Compound, Space group, Case, Theory, Remark, Result
ZrIrP, Pnma, "(100) surface, 13.0 Å film", DFT-r2SCAN, -, density of states within about 0.2 eV of the Fermi level 0.327 states/eV per atom
AgSbS2, "Pnma, #62", "(100) face, 15.4 Å film", DFT-HSE06, -, mean distance to the nearest neighbour 2.496 Å; distance between the film's outermost nuclei 13.96 Å; shortest distance between two atoms 2.401 Å
Rb4NiO4, C2/m, "(010) surface, 6.3 Å film", vdW-DF, -, net magnetic moment 0.2 μB per atom
B4PAs2Sb, "Cm, #8", "(010) face, 6.8 Å film", PBEsol+D3(BJ), doubtful: it includes the strain energy of another functional's geometry, surface energy 1.9 J/m²
Ca3Zn8In3, C2/m, "Cd substituting for In (8-fold site), 1 in 6", r2SCAN+D3(BJ), -, density of states within about 0.4 eV of the Fermi level 0.354 states/eV per atom
SrAgTeF, "P4/nmm, #129", "(100) face, 10.7 Å film", HISS, -, calculated smallest direct gap 1.615 eV
SrSnO3, Imma, "Ir substituting for Sn, 1 in 6", DFT (LDA), -, net spin moment of the cell 1 μB; largest spin moment on one atom 0.574 μB
Mn5Fe2Ni3, "Cmmm, #65", "(110) face, 9.3 Å film", DFT-PBEsol, doubtful, work function 4.3 eV
NbVCu2Ge4, P4mm, -, DFT-HSE06, -, density of states within about 0.4 eV of the Fermi level 0.179 states/eV per atom
CaTi2O4, "Cmcm, #63", "Cu_Ca center, 1 in 6", DFT-HSE06, -, substitution energy 4.2 eV
Cd4HgSeTe4, "I-4, #82", -, DFT-PBEsol, doubtful: the gap is so narrow that the bands may be inverted, hole mass (harmonic mean over directions) 0.081 m_e
double perovskite Ca3TeO6, -, "H_O center (site 2 of 3), 1 in 24", MACE-MPA-0 (machine-learned potential), -, substitution energy 3.7 eV
CsRbPdSe2, "Imm2, #44", "(010) face, 19.0 Å film", DFT (LDA), -, electron affinity 3.8 eV
FeCo5Al6, Cmmm, "(010) surface, 6.0 Å film", HISS, -, net magnetic moment 0.8 μB per atom
defect chalcopyrite HgAl2S4, -, "neutral Hg_S center, 35-atom cell", DFT-PBEsol, -, net spin moment of the cell 2 μB; largest spin moment on one atom 0.165 μB
ZrTi2SnS8, "P3m1, #156", "neutral Sn_S center (site 1 of 8), 36-atom cell, from the pure elements", GAM, doubtful: it includes the strain energy of another functional's geometry, formation energy 0.6 eV
SnSi4CGe4, "I-4m2, #119", "P_C center, 1 in 5", GFN1-xTB (tight binding), -, density of states within about 0.4 eV of the Fermi level 0.165 states/eV per atom
ZrVS4, "Pc, #7", "(010) face, 6.0 Å film", r2SCAN+SOC, -, electron affinity 5.5 eV
In4PAs2Sb, "I-42m, #121", "Ti_In center, 1 in 16", DFT-HSE06, doubtful, calculated widest gap near the Fermi level 0.837 eV
RhCoP, "P4/nmm, #129", -, PBEsol+DMFT, -, largest lasting moment of a d shell in the paramagnet 0.184 μB; largest instantaneous moment of a d shell 1.378 μB; mass enhancement of the quasiparticles 1.306
MoMnGaC, "P63mc, #186", -, PBEsol+DMFT, -, largest lasting moment of a d shell in the paramagnet 1.721 μB; largest instantaneous moment of a d shell 2.496 μB
Fe3Al2Si3, P-1, "Mo substituting for Al (13-fold site), 1 in 8", DFT-r2SCAN, doubtful: the result may have an error that comes from the set-up or the analysis, mean distance from the doped site to its 13 nearest neighbours 2.681 Å
Sc2Mn3Zn3Cd, "Cm, #8", -, HISS, doubtful: it includes the strain energy of another functional's geometry, energy of mixing from Sc2Mn3Zn4 and Sc2Mn3Cd4 in the Fmmm structure 222.8 meV/atom
TaCrAlC, "P63mc, #186", -, PBEsol+DMFT, -, largest lasting moment of a d shell in the paramagnet 0.369 μB; largest instantaneous moment of a d shell 1.974 μB; mass enhancement of the quasiparticles 1.239
In3Ga5P2As6, "P1, #1", "Si_In center (site 3 of 3), 1 in 6", DFT (LDA), doubtful: it includes the strain energy of another functional's geometry, substitution energy 0.7 eV
MgLu3Rh3Cu2, Amm2, -, DFT-PBEsol, -, calculated band gap 0.0 eV
TaNbWSi6, "Fmm2, #42", "(100) face, 6.9 Å film", r2SCAN+D3(BJ)-ATM+SOC, -, work function 4.1 eV
beta-OsP4, P-1, -, MGGAC, -, median energy of the optical transitions 5.194 eV
Nb2W5, "R-3m, #166", "(0001) face, 19.3 Å film", r2SCAN+SOC, -, work function 4.3 eV
Mg4NiO5, "C2/m, #12", -, rigid-ion Morse (force field), without LO-TO splitting, highest zone-center phonon frequency 666 cm⁻¹
Ba2MgAsSb, "Cmc21, #36", "(100) face, 9.5 Å film", BLYP, -, electron affinity 1.9 eV
Cd4Hg3Te7, "R3m, #160", -, HISS, -, calculated widest gap near the Fermi level 0.890 eV; calculated gap between filled and empty levels 0.890 eV